Calculations on LiMgGa2 (space group P42/mnm) with DFT (r2SCAN) yield a middle principal plasma frequency normalised by the highest of 0.95, a solar absorptance of a flat surface of 24 %, a daylight transmittance at a film thickness of 10 nm of 20 %, a −Re(ε)/Im(ε) at a wavelength of 532 nm of 1.00, a reflectance at 532 nm of 73 % and a reflectivity difference ΔR between polarisations at λ = 532 nm of 0 points.
With DFT (r2SCAN), we obtain for LiTiO2 (space group I41/amd) a middle principal plasma frequency normalised by the highest of 0.90, a solar absorptance of a flat surface of 44 %, a daylight transmittance at a film thickness of 200 nm of 1 %, a −Re(ε)/Im(ε) at a wavelength of 555 nm of 0.59 and a reflectance at 555 nm of 59 %.
With DFT (r2SCAN), we obtain for Mg6Zn3Ga (space group P63mc, no. 186) a middle principal plasma frequency normalised by the highest of 0.92, a solar absorptance of a flat surface of 22 %, a daylight transmittance at a film thickness of 10 nm of 14 %, a −Re(ε)/Im(ε) at a wavelength of 300 nm of 2.77, a reflectance at 300 nm of 81 % and a reflectivity difference ΔR between polarisations at λ = 300 nm of 1 points.
With DFT (r2SCAN), we obtain for Ta2Zn3Al14Si (space group R-3m, no. 166) a middle principal plasma frequency normalised by the highest of 1, a solar absorptance of a flat surface of 22 %, a daylight transmittance at a film thickness of 10 nm of 10 %, a −Re(ε)/Im(ε) at a wavelength of 633 nm of 0.76, a reflectance at 633 nm of 77 % and a reflectivity difference ΔR between polarisations at λ = 633 nm of 3 points.
Calculations on Ti8Ta5N15 (space group P-1, no. 2) with DFT (r2SCAN) yield a middle principal plasma frequency normalised by the highest of 0.79, a solar absorptance of a flat surface of 38 %, a daylight transmittance at a film thickness of 10 nm of 52 %, a −Re(ε)/Im(ε) at a wavelength of 633 nm of 1.16, a reflectance at 633 nm of 70 % and a reflectivity difference ΔR between polarisations at λ = 633 nm of 3 points.
Calculations on LaMgPt (space group P-62m, no. 189) with DFT (r2SCAN) yield a middle principal plasma frequency normalised by the highest of 0.72, a solar absorptance of a flat surface of 39 %, a daylight transmittance at a film thickness of 10 nm of 34 %, a −Re(ε)/Im(ε) at a wavelength of 633 nm of 0.46, a reflectance at 633 nm of 62 % and a reflectivity difference ΔR between polarisations at λ = 633 nm of 2 points.
Calculations on GaMo4O6 (space group P4/mbm) with DFT (r2SCAN) yield a middle principal plasma frequency normalised by the highest of 0.32, a solar absorptance of a flat surface of 60 %, a daylight transmittance at a film thickness of 200 nm of 0.00 %, a −Re(ε)/Im(ε) at a wavelength of 555 nm of 0.00, a reflectance at 555 nm of 34 % and a reflectivity difference ΔR between polarisations at λ = 555 nm of 5 points.
Calculations on Ca3LaIr (space group P4/mmm) with DFT (r2SCAN) yield a middle principal plasma frequency normalised by the highest of 0.90, a solar absorptance of a flat surface of 43 %, a daylight transmittance at a film thickness of 10 nm of 37 %, a −Re(ε)/Im(ε) at a wavelength of 633 nm of 0.23, a reflectance at 633 nm of 58 % and a reflectivity difference ΔR between polarisations at λ = 633 nm of 1 points.
With DFT (r2SCAN), we obtain for Mn2Al (space group I4/mmm, no. 139) a middle principal plasma frequency normalised by the highest of 0.49, a solar absorptance of a flat surface of 45 %, a daylight transmittance at a film thickness of 10 nm of 24 %, a −Re(ε)/Im(ε) at a wavelength of 633 nm of 0.00, a reflectance at 633 nm of 52 % and a reflectivity difference ΔR between polarisations at λ = 633 nm of 4 points.
Calculations on Pt2CuAl6 (space group P-3m1, no. 164) with DFT (r2SCAN) yield a middle principal plasma frequency normalised by the highest of 1, a solar absorptance of a flat surface of 24 %, a daylight transmittance at a film thickness of 10 nm of 51 %, a −Re(ε)/Im(ε) at a wavelength of 532 nm of 1.23, a reflectance at 532 nm of 65 % and a reflectivity difference ΔR between polarisations at λ = 532 nm of 17 points.
Calculations on SrAl5Si (space group P4/mmm, no. 123) with DFT (r2SCAN) yield a middle principal plasma frequency normalised by the highest of 1, a solar absorptance of a flat surface of 23 %, a daylight transmittance at a film thickness of 10 nm of 15 %, a −Re(ε)/Im(ε) at a wavelength of 300 nm of 2.44, a reflectance at 300 nm of 83 % and a reflectivity difference ΔR between polarisations at λ = 300 nm of 5 points.
With DFT (r2SCAN), we obtain for CsAu2 (space group Pmma, no. 51) a middle principal plasma frequency normalised by the highest of 0.97, a solar absorptance of a flat surface of 54 %, a −Re(ε)/Im(ε) at a wavelength of 1550 nm of 5.47, a reflectance at 1550 nm of 68 % and a reflectivity difference ΔR between polarisations at λ = 1550 nm of 84 points.
With DFT (r2SCAN), we obtain for Hf3GeN (space group Cmcm, no. 63) a middle principal plasma frequency normalised by the highest of 0.65, a solar absorptance of a flat surface of 47 %, a daylight transmittance at a film thickness of 10 nm of 29 %, a −Re(ε)/Im(ε) at a wavelength of 800 nm of 0.00, a reflectance at 800 nm of 54 % and a reflectivity difference ΔR between polarisations at λ = 800 nm of 4 points.
With DFT (r2SCAN), we obtain for NbMo2Al (space group Fm-3m, no. 225) a middle principal plasma frequency normalised by the highest of 1, a solar absorptance of a flat surface of 39 %, a daylight transmittance at a film thickness of 10 nm of 21 %, a −Re(ε)/Im(ε) at a wavelength of 633 nm of 0.00, a reflectance at 633 nm of 54 % and a reflectivity difference ΔR between polarisations at λ = 633 nm of 0 points.
With DFT (r2SCAN), we obtain for Na5Cd12In12 (space group I-43m, no. 217) a middle principal plasma frequency normalised by the highest of 1, a solar absorptance of a flat surface of 18 %, a daylight transmittance at a film thickness of 10 nm of 16 %, a −Re(ε)/Im(ε) at a wavelength of 250 nm of 3.39, a reflectance at 250 nm of 81 % and a reflectivity difference ΔR between polarisations at λ = 250 nm of 0 points.
With r²SCAN+rVV10, we obtain for bismuth monotelluride (space group Fm-3m, no. 225) a middle principal plasma frequency normalised by the highest of 1, a solar absorptance of a flat surface of 10 %, a −Re(ε)/Im(ε) at a wavelength of 350 nm of 2.72, a reflectance at 350 nm of 81 % and a reflectivity difference ΔR between polarisations at λ = 350 nm of 0 points.